[HSE12s+SOC] Ge1 Sn1 Te1 (P21/m, monoclinic) (remark: doubtful: it includes the strain energy of another functional's geometry): energy of mixing from Sn2Te and Ge2Te in the Cmcm structure = 78.76 meV/atom
[LDA] ordered Sn0.25Ge1.75Te (Cm, monoclinic) (remark: doubtful: it includes the strain energy of another functional's geometry): energy of mixing from Sn2Te and Ge2Te in the Cmcm structure = 18.58 meV/atom